We ran HSE06 on interstitial N in monoclinic HfO2 (space group P21/c) (charge +2, spin 1/2, about C1 symmetry, nucleus: Hf with 7 O at 2.06 to 2.27 Å and 1 N at 2.40 Å, 2.4 Å from the atom with the most spin) (remark: the isotropic part lacks core polarization) and found that its A_iso(¹⁷⁷Hf) is -8.18 MHz and its axial part (A∥ − A_iso)/2 of the ¹⁷⁷Hf hyperfine tensor is -0.67 MHz.